methylated amorphous SiO₂ with 2.8 × 10¹⁴ Si-CH₃/cm² and 1.4 × 10¹⁴ OH/cm² (SiOCH model), reaction O-H* + AsH3 → O-AsH2* + H2, surface cell area 1.45 nm² / r²SCAN+rVV10 (remark: this method missed its lab check on barriers; one patch of a glass that a learned potential made; the slab may have a lower form) / activation barrier from the adsorbed state 2.68 eV / energy of the transition state with respect to the separated reactants 2.31 eV
COS adsorbed on bare α-Al2O3(0001), coverage 0.73 per nm², intact / ωB97M-V//r²SCAN+rVV10 (remark: not checked against measurements) / adsorption energy (negative if bound) -1.51 eV